Simulation summary

Q: What does SevenNet-0 (machine-learned potential) give for Cd3SbBr3 in Pm-3m?
A: The V/N is 29.7 Å^3/atom.

Task: estimate the r2SCAN+D4 result for Zn2MgF6 in P-31m.
Answer: V/N 11.0 Å^3/atom

Q: What does r2SCAN+D3(BJ) give for GaInSeTe in P3m1?
A: The V/N is 30.0 Å^3/atom.

Task: estimate the r²SCAN result for CoCuSn4 in P4/mmm.
Answer: V/N 20.5 Å^3/atom

Task: estimate the HSE06 result for InAlN2 in Cmmm.
Answer: V/N 13.3 Å^3/atom

Task: estimate the r²SCAN result for MnCrSb2O8 in Cmmm (remark: not the ground state).
Answer: V/N 11.0 Å^3/atom

Q: What does PBEsol give for TiHf2SiGe in Cm?
A: The V/N is 17.4 Å^3/atom.

Task: estimate the PBEsol result for Ag6AsPSe8 in Pm.
Answer: V/N 23.7 Å^3/atom